Computed values

trigonal ordered PdSe₀.₇₅S₁.₂₅ (space group P3m1) was studied in BEEF-vdW, where its density of states within about 0.4 eV of the Fermi energy equals 0.377 states/eV per atom, its G_VRH equals 22.31 GPa, its Young's modulus (Voigt–Reuss–Hill average) equals 56.62 GPa, its maximum phonon frequency at Γ (simulation cell) equals 291.4 1/cm and its VRH Poisson's ratio equals 0.269.